Simulation summary

Q: What does DFT-r2SCAN give for Zr5Si2Se2 (Cmce)?
A: The bandwidth of hyperbolic dispersion is 0.00 eV and the average interband dielectric loss factor ε″ over the 800–2500 nm band is 43.

Task: estimate the DFT-r2SCAN result for Sc8Te (P-62m).
Answer: bandwidth of hyperbolic dispersion 0.03 eV and average interband dielectric loss factor ε″ over the 800–2500 nm band 21

Task: estimate the DFT-r2SCAN result for Ca2Ag5Ga5 (Pmmm).
Answer: bandwidth of hyperbolic dispersion 0.00 eV and average interband dielectric loss factor ε″ over the 800–2500 nm band 35

Task: estimate the DFT-r2SCAN result for Ca2PtCuAl4 (Amm2).
Answer: bandwidth of hyperbolic dispersion 0.00 eV and average interband dielectric loss factor ε″ over the 800–2500 nm band 29

Task: estimate the DFT-r2SCAN result for MgNiZn (Imma).
Answer: bandwidth of hyperbolic dispersion 0.00 eV and average interband dielectric loss factor ε″ over the 800–2500 nm band 31

Task: estimate the DFT-r2SCAN result for Pd2Zn2In (P4/mbm).
Answer: bandwidth of hyperbolic dispersion 0.00 eV and average interband dielectric loss factor ε″ over the 800–2500 nm band 27

Task: estimate the DFT-r2SCAN result for Ca2In3Ge2 (Cmmm).
Answer: bandwidth of hyperbolic dispersion 0.00 eV and average interband dielectric loss factor ε″ over the 800–2500 nm band 41

Q: What does DFT-r2SCAN give for CaNiGa2 (Cmcm)?
A: The bandwidth of hyperbolic dispersion is 0.00 eV and the average interband dielectric loss factor ε″ over the 800–2500 nm band is 30.

Q: What does DFT-r2SCAN give for La5Pt2As (I4/mcm)?
A: The bandwidth of hyperbolic dispersion is 0.00 eV and the average interband dielectric loss factor ε″ over the 800–2500 nm band is 45.

Task: estimate the DFT-r2SCAN result for CaHf4S8 (R-3m).
Answer: bandwidth of hyperbolic dispersion 0.82 eV and average interband dielectric loss factor ε″ over the 800–2500 nm band 1.3

Q: What does DFT-r2SCAN give for CrNi6Ga (P4/mmm)?
A: The bandwidth of hyperbolic dispersion is 0.00 eV and the average interband dielectric loss factor ε″ over the 800–2500 nm band is 57.

Task: estimate the DFT-r2SCAN result for LaAg8Sn3 (P3m1).
Answer: bandwidth of hyperbolic dispersion 0.00 eV and average interband dielectric loss factor ε″ over the 800–2500 nm band 64

Q: What does DFT-r2SCAN give for BaCuZn4 (C2/m)?
A: The bandwidth of hyperbolic dispersion is 0.00 eV and the average interband dielectric loss factor ε″ over the 800–2500 nm band is 39.

Task: estimate the DFT-r2SCAN result for NiPd2Sn4 (R-3m).
Answer: bandwidth of hyperbolic dispersion 0.00 eV and average interband dielectric loss factor ε″ over the 800–2500 nm band 30

Task: estimate the r²SCAN+rVV10 result for Bi3AuSe2 (P-3m1).
Answer: bandwidth of hyperbolic dispersion 0.00 eV and average interband dielectric loss factor ε″ over the 800–2500 nm band 52

Task: estimate the DFT-r2SCAN result for Ba2LaAu6 (P6/mmm).
Answer: bandwidth of hyperbolic dispersion 0.00 eV and average interband dielectric loss factor ε″ over the 800–2500 nm band 19

Task: estimate the DFT-r2SCAN result for Fe2Co5Ir (I4/mmm).
Answer: bandwidth of hyperbolic dispersion 0.00 eV and average interband dielectric loss factor ε″ over the 800–2500 nm band 45

Q: What does DFT-r2SCAN give for SrYCu2 (Amm2)?
A: The bandwidth of hyperbolic dispersion is 0.00 eV and the average interband dielectric loss factor ε″ over the 800–2500 nm band is 44.

Q: What does DFT-r2SCAN give for LuCuAl (P-62m)?
A: The bandwidth of hyperbolic dispersion is 0.00 eV and the average interband dielectric loss factor ε″ over the 800–2500 nm band is 32.

Task: estimate the DFT-r2SCAN result for Ag6SnBi (P-6m2).
Answer: bandwidth of hyperbolic dispersion 0.00 eV and average interband dielectric loss factor ε″ over the 800–2500 nm band 52

Q: What does DFT-r2SCAN give for HoRh2Ge2 (I4/mmm)?
A: The bandwidth of hyperbolic dispersion is 0.00 eV and the average interband dielectric loss factor ε″ over the 800–2500 nm band is 31.

Task: estimate the DFT-r2SCAN result for Hf6ZnSe2 (P-62m).
Answer: bandwidth of hyperbolic dispersion 0.00 eV and average interband dielectric loss factor ε″ over the 800–2500 nm band 39

Q: What does DFT-r2SCAN give for Sr4Mg3Ir2 (C2/m)?
A: The bandwidth of hyperbolic dispersion is 0.00 eV and the average interband dielectric loss factor ε″ over the 800–2500 nm band is 30.

Task: estimate the DFT-r2SCAN result for CuAs (P6_3/mmc).
Answer: bandwidth of hyperbolic dispersion 0.00 eV and average interband dielectric loss factor ε″ over the 800–2500 nm band 46